Simulation summary

TASK gives an Al2=O• dangling bond near the a-Al₂O₃/1L MoS₂ interface (in the amorphous Al₂O₃, 1.3 Å away from interface 1) (remark: one site in one model; shallow levels aren't counted; the defect moves or rebonds away from this site; includes a wider rearrangement of the stack; its depth differs with its charge) a charge state of lowest formation energy for EF at the MoS₂ monolayer VBM of 1 e and an energetically favored charge state for a Fermi energy at the bottom of the conduction band of single-layer MoS₂ of -1 e.